WC run on LiCuTi₄S₈ (lithium copper titanium sulfide) (F4̄3m, cubic), under uniaxial strain of +1% in the [111] direction (remark: doubtful) finished: density of states within about 0.4 eV of the Fermi energy = 0.488 states/eV per atom
GGA-PBE run on Ge₂BiSb₃Te₈ (R3m, rhombohedral), +1% biaxial strain parallel to (0001) finished: density of states within about 0.4 eV of the Fermi energy = 0.427 states/eV per atom, E(ε) − E(0) = 1.294 meV/atom, mean biaxial stress (tension positive) = 0.632 GPa
revPBE run on MoRu₂IrO₈ (molybdenum ruthenium iridium oxide) (Imm2, orthorhombic), at 10 GPa finished: density of states within about 0.4 eV of the Fermi energy = 0.437 states/eV per atom
GGA-PBE run on Mo4Se3Te5 (Pm), +2% biaxial strain in the (001) plane, other dimensions held finished: density of states within about 0.4 eV of the Fermi energy = 0.362 states/eV per atom
GFN1-xTB (tight binding) run on TaNb₃S₈ (tantalum niobium sulfide) (P3m1, trigonal) finished: density of states within about 0.4 eV of the Fermi energy = 0.910 states/eV per atom
r²SCAN run on PtNiSi₂ (platinum nickel silicide) (Pm, monoclinic), under +1.5% shear between [100] and [010] finished: density of states within about 0.4 eV of the Fermi energy = 0.277 states/eV per atom, E(ε) − E(0) = 0.893 meV/atom, shear stress = 1.393 GPa
GGA-PBEsol run on cubic SrVO3 (Pm-3m), spins ferromagnetic finished: density of states within about 0.4 eV of the Fermi energy = 0.337 states/eV per atom, near-EF spin polarization = 13.89 %
RPBE run on barium ferroniobate (P4/mmm, tetragonal), P4/mmm ordered phase, 67% dissimilar pairs finished: density of states within about 0.4 eV of the Fermi energy = 0.144 states/eV per atom, near-EF spin polarization = -32.43 %, maximum spin magnetic moment on a single atom = 3.946 μB, energy relative to the P4/mmm ordering with 33% unlike pairs = -3.092 meV/atom